According to MACE-MPA-0 (machine-learned potential), the (11-20) surface plane of hexagonal HCdOCl (P63mc, No. 186) (7.3 Å film) has a surface energy of 0.31 J/m². According to r2SCAN meta-GGA, the (100) surface plane of orthorhombic Hf2CSi (Pmn21, No. 31) (8.0 Å film) has a density of states within about 0.2 eV of the Fermi level of 0.495 states/eV per atom. At the GGA-PBE level, IrPt3GeSi3 (Pm) shows a lattice constant a of 5.612 Å, a lattice constant b of 3.633 Å, a lattice constant c of 6.065 Å and a β of the conventional cell of 90.42 °. At the GGA-PBEsol level, the (110) surface of BaWO4 (I41/amd) (11.3 Å film) shows an ionization energy of 7.16 eV. At the GGA-PBE level, the (100) surface plane of orthorhombic ordered Zr0.5Ti0.5Si (Pmn21, No. 31) (5.6 Å film) (remark: doubtful: it includes the strain energy of another functional's geometry) shows a surface energy of 1.89 J/m². According to GGA-PBE, zincblende beryllium sulphide has a volume of 14.5 Å³ per atom. According to r2SCAN+rVV10, an ultrathin sheet of rhombohedral antimony(III) selenide (1 layer) has an electron affinity of 4.76 eV. Experiment gives Sb2Se3 (Pnma) an electron affinity of 4.15 eV. According to GGA-PBEsol, monoclinic CsRbLi4I6 (C2/m, No. 12) has an electron effective mass of 0.31 electron masses. At the DFT-LDA level, a thin (11-20)-oriented layer of Ga2NAs (about 7 Å thick (on the ordered crystal's own axes), with Sb for the outermost As) shows an electron affinity of 4.40 eV. At the DFT-LDA level, a neutral Ga vacancy in InGaS2 (P-6m2) (32-atom cell, from the pure elements) (remark: doubtful: it includes the strain energy of another functional's geometry) shows a formation energy of 3.10 eV. According to GGA-PBE, the (101) surface plane of tetragonal AuTl2 (I4/mcm, No. 140) (4.5 Å film) (remark: doubtful) has a density of states within about 0.2 eV of the Fermi level of 0.502 states/eV per atom. According to revPBE, the (100) surface plane of orthorhombic Zn3SSe2 (Cmc21, No. 36) (11.7 Å film) has an ionization energy of 5.78 eV. According to PET-OMat-S (machine-learned potential), orthorhombic Mo2Re (Fmmm, No. 69) has a shear modulus (Hill average) of 108.5 GPa, a Young's modulus (Hill average) of 287.9 GPa, a Poisson's ratio (Hill average) of 0.327, a longitudinal speed of sound in a polycrystal of 5.594 km/s, a transverse speed of sound in a polycrystal of 2.839 km/s and an elastic Debye temperature of 379.6 K. At the GGA-PBE level, the (100) surface plane of tetragonal ordered Ga0.5Al0.5P (P-4m2, No. 115) (5.8 Å film) shows a mean distance to the nearest neighbour of 2.358 Å, a distance between the film's outermost nuclei of 4.311 Å and a shortest distance between two atoms of 2.331 Å. At the MACE-MPA-0+D3(BJ) (machine-learned potential) level, the (110) surface plane of tetragonal ordered Hf0.5Zr0.5O2 (I41/a, No. 88) (5.3 Å film) shows a surface energy of 1.84 J/m². According to vdW-DF-cx, a thin (100)-oriented layer of TiCu (about 8 Å thick, with Ag for the outermost Cu) has a work function of 3.35 eV. According to GGA-PBE, the (110) surface plane of tetragonal RhCoAl2 (P4/mmm, No. 123) (8.3 Å film) has a magnetic moment of 0.07 μB per atom. At the r2SCAN+rVV10 level, Ta substituting for Mo in SnMoS4 (P-6m2) (1 in 4) shows a theoretical gap between filled and empty levels of 0.000 eV. According to GGA-PBEsol, the (100) surface plane of orthorhombic In3PAsSb (Imm2, No. 44) (8.9 Å film) (remark: doubtful: it includes the strain energy of another functional's geometry) has a surface energy of 0.49 J/m². According to HSE06@PBE, the (010) surface plane of orthorhombic CaHgF4 (Cmmm, No. 65) (11.1 Å film) has a theoretical band gap of 3.82 eV. At the MACE-MPA-0 (machine-learned potential) level, a neutral Fe antisite on the Ga site in cubic MnFeCoGa (F-43m, No. 216) (32-atom cell, from the pure elements) shows a formation energy of 0.90 eV. According to GGA-PBEsol, S substituting for N (site 3 of 5) in B6N5P (Cm) (1 in 15) (remark: doubtful: it includes the strain energy of another functional's geometry) has a substitution energy of 5.51 eV. At the r2SCAN+rVV10 level, orthorhombic Hf3Ge3N4O6 (Amm2, No. 38) shows a volume of 12.4 Å³ per atom. According to r2SCAN meta-GGA, Ti8C5 (R-3m) has a theoretical band gap of 0.00 eV.